reaction Ir(C2H4)2(acac)* → Ir(CH3C(O)CC(CH3)O)(C2H4)2* + H* on Ir(111) precovered with 5.6 NH per nm², 1.61 nm² cell, acac: acetylacetonate; harmonic transition-state theory on optB88-vdW//rev-vdW-DF2 (remark: the same calculation in rev-vdW-DF2 missed its lab check on clean surfaces' barriers; the layer has a lower arrangement that the search missed; the layer rearranges into a higher form than its reference, and a lower one may exist; the search may have missed a lower arrangement of the layer; may be too fast, as any rise to the separated fragments isn't counted); log10 of the forward rate constant in s⁻¹ (200 °C) 1.4; log10 of the forward rate constant in s⁻¹ (300 °C) 3.6; log10 of the forward rate constant in s⁻¹ (400 °C) 5.1; log10 of the reaction probability per collision from the gas (300 °C, if the layer doesn't block it) -5.1